First-principles data

| Crystal | Symmetry | Theory | E_form [eV atom⁻¹] |
|---|---|---|---|
| IrGe2 | Cmce, #64 | DFT (r2SCAN) | -0.22 |